Calculations on CdI2-type TiTe2 with r²SCAN yield a spin polarization of the current (negative for minority spin) of 0.00 %, a smallest principal plasma frequency of 2.05 eV, a largest principal value of the plasma frequency tensor of 3.39 eV, a product of bulk resistivity and electron mean free path of 26.7 10⁻¹⁶ Ω m², a best-axis resistivity scaling figure of merit ρ_0 × λ of 21.0 10⁻¹⁶ Ω m² and a ρ_0λ along the worst transport axis of 58.5 10⁻¹⁶ Ω m².

Calculations on ZrBi2 in I4/mmm with r2SCAN+rVV10 yield a spin polarization of the current (negative for minority spin) of 0.00 %, a root-mean-square Fermi speed ⟨v_F²⟩^(1/2) of 8.48 10⁵ m/s, a smallest principal plasma frequency of 5.69 eV, a product of bulk resistivity and electron mean free path of 13.0 10⁻¹⁶ Ω m², a best-axis resistivity scaling figure of merit ρ_0 × λ of 10.5 10⁻¹⁶ Ω m² and a ρ_0λ along the worst transport axis of 14.7 10⁻¹⁶ Ω m².

With r²SCAN, we obtain for Sr4Nb3O10 in I4/mmm, #139 a spin polarization of the current (negative for minority spin) of 0.00 %, a smallest principal plasma frequency of 1.42 eV, a largest principal value of the plasma frequency tensor of 4.24 eV, a product of bulk resistivity and electron mean free path of 21.7 10⁻¹⁶ Ω m², a best-axis resistivity scaling figure of merit ρ_0 × λ of 16.2 10⁻¹⁶ Ω m² and a ρ_0λ along the worst transport axis of 67.8 10⁻¹⁶ Ω m².

Calculations on Ag5B3 in I4/mcm, #140 with r²SCAN yield a spin polarization of the current (negative for minority spin) of 0.00 %, a smallest principal plasma frequency of 2.77 eV, a largest principal value of the plasma frequency tensor of 3.57 eV, a product of bulk resistivity and electron mean free path of 27.6 10⁻¹⁶ Ω m², a best-axis resistivity scaling figure of merit ρ_0 × λ of 23.1 10⁻¹⁶ Ω m² and a ρ_0λ along the worst transport axis of 45.1 10⁻¹⁶ Ω m².

With r2SCAN+rVV10, we obtain for Y5Bi4Te in I4/m a spin polarization of the current (negative for minority spin) of 0.00 %, a root-mean-square Fermi speed ⟨v_F²⟩^(1/2) of 7.08 10⁵ m/s, a smallest principal plasma frequency of 3.08 eV, a product of bulk resistivity and electron mean free path of 36.5 10⁻¹⁶ Ω m², a best-axis resistivity scaling figure of merit ρ_0 × λ of 34.7 10⁻¹⁶ Ω m² and a ρ_0λ along the worst transport axis of 37.4 10⁻¹⁶ Ω m².

With r²SCAN, we obtain for K2BaBi3O9 in P-3m1, #164 a spin polarization of the current (negative for minority spin) of 0.00 %, a smallest principal plasma frequency of 3.02 eV, a largest principal value of the plasma frequency tensor of 3.52 eV, a product of bulk resistivity and electron mean free path of 49.3 10⁻¹⁶ Ω m², a best-axis resistivity scaling figure of merit ρ_0 × λ of 45.2 10⁻¹⁶ Ω m² and a ρ_0λ along the worst transport axis of 60.3 10⁻¹⁶ Ω m².

Calculations on Sc2Cu3 in I4/mmm with r²SCAN yield a spin polarization of the current (negative for minority spin) of 0.00 %, a smallest principal plasma frequency of 4.11 eV, a largest principal value of the plasma frequency tensor of 4.76 eV, a product of bulk resistivity and electron mean free path of 11.8 10⁻¹⁶ Ω m², a best-axis resistivity scaling figure of merit ρ_0 × λ of 11.0 10⁻¹⁶ Ω m² and a ρ_0λ along the worst transport axis of 13.8 10⁻¹⁶ Ω m².

With r2SCAN+rVV10, we obtain for Ba3CdGa in Cmcm, #63 a spin polarization of the current (negative for minority spin) of 0.00 %, a root-mean-square Fermi speed ⟨v_F²⟩^(1/2) of 4.28 10⁵ m/s, a smallest principal plasma frequency of 1.41 eV, a product of bulk resistivity and electron mean free path of 31.0 10⁻¹⁶ Ω m², a best-axis resistivity scaling figure of merit ρ_0 × λ of 22.1 10⁻¹⁶ Ω m² and a ρ_0λ along the worst transport axis of 117.8 10⁻¹⁶ Ω m².

Calculations on Y4CoGa3 in Pmm2, #25 with r²SCAN yield a spin polarization of the current (negative for minority spin) of 2 %, a smallest principal plasma frequency of 1.49 eV, a largest principal value of the plasma frequency tensor of 3.20 eV, a product of bulk resistivity and electron mean free path of 23.9 10⁻¹⁶ Ω m², a best-axis resistivity scaling figure of merit ρ_0 × λ of 16.7 10⁻¹⁶ Ω m² and a ρ_0λ along the worst transport axis of 64.0 10⁻¹⁶ Ω m².

Calculations on Ir2In3 in P-3m1 with r²SCAN yield a spin polarization of the current (negative for minority spin) of 0.00 %, a smallest principal plasma frequency of 4.14 eV, a largest principal value of the plasma frequency tensor of 5.90 eV, a product of bulk resistivity and electron mean free path of 10.8 10⁻¹⁶ Ω m², a best-axis resistivity scaling figure of merit ρ_0 × λ of 9.1 10⁻¹⁶ Ω m² and a ρ_0λ along the worst transport axis of 17.5 10⁻¹⁶ Ω m².

With r2SCAN+rVV10, we obtain for Pd2Te3 in R-3m, #166 a spin polarization of the current (negative for minority spin) of 0.00 %, a root-mean-square Fermi speed ⟨v_F²⟩^(1/2) of 7.10 10⁵ m/s, a smallest principal plasma frequency of 3.29 eV, a product of bulk resistivity and electron mean free path of 18.6 10⁻¹⁶ Ω m², a best-axis resistivity scaling figure of merit ρ_0 × λ of 15.3 10⁻¹⁶ Ω m² and a ρ_0λ along the worst transport axis of 32.7 10⁻¹⁶ Ω m².

Calculations on K3Ta2O7 in I4/mmm with r²SCAN yield a spin polarization of the current (negative for minority spin) of -100 %, a smallest principal plasma frequency of 0.07 eV, a largest principal value of the plasma frequency tensor of 1.70 eV, a product of bulk resistivity and electron mean free path of 68.1 10⁻¹⁶ Ω m², a best-axis resistivity scaling figure of merit ρ_0 × λ of 45.4 10⁻¹⁶ Ω m² and a root-mean-square Fermi speed ⟨v_F²⟩^(1/2) of 2.55 10⁵ m/s.

With r²SCAN, we obtain for ordered Ba0.5Sr0.5Ga2 in P6/mmm, #191 a spin polarization of the current (negative for minority spin) of 0.00 %, a smallest principal plasma frequency of 1.79 eV, a largest principal value of the plasma frequency tensor of 3.85 eV, a product of bulk resistivity and electron mean free path of 23.8 10⁻¹⁶ Ω m², a best-axis resistivity scaling figure of merit ρ_0 × λ of 18.1 10⁻¹⁶ Ω m² and a ρ_0λ along the worst transport axis of 63.8 10⁻¹⁶ Ω m².

With r2SCAN+rVV10, we obtain for RaTaSe3 in P6_3/mmc, #194 a spin polarization of the current (negative for minority spin) of 0.00 %, a root-mean-square Fermi speed ⟨v_F²⟩^(1/2) of 3.99 10⁵ m/s, a smallest principal plasma frequency of 1.34 eV, a product of bulk resistivity and electron mean free path of 54.3 10⁻¹⁶ Ω m², a best-axis resistivity scaling figure of merit ρ_0 × λ of 30.4 10⁻¹⁶ Ω m² and a ρ_0λ along the worst transport axis of 89.5 10⁻¹⁶ Ω m².

With r²SCAN, we obtain for V5Se4 in C2/m, #12 a spin polarization of the current (negative for minority spin) of 0.00 %, a smallest principal plasma frequency of 0.11 eV, a largest principal value of the plasma frequency tensor of 0.38 eV, a best-axis resistivity scaling figure of merit ρ_0 × λ of 702.6 10⁻¹⁶ Ω m², a root-mean-square Fermi speed ⟨v_F²⟩^(1/2) of 1.73 10⁵ m/s and an a-axis plasma frequency of 0.12 eV.

Calculations on Ni3RuSi4 in Pm, #6 with r²SCAN yield a spin polarization of the current (negative for minority spin) of 0.00 %, a smallest principal plasma frequency of 2.14 eV, a largest principal value of the plasma frequency tensor of 4.72 eV, a product of bulk resistivity and electron mean free path of 22.2 10⁻¹⁶ Ω m², a best-axis resistivity scaling figure of merit ρ_0 × λ of 12.3 10⁻¹⁶ Ω m² and a ρ_0λ along the worst transport axis of 52.7 10⁻¹⁶ Ω m².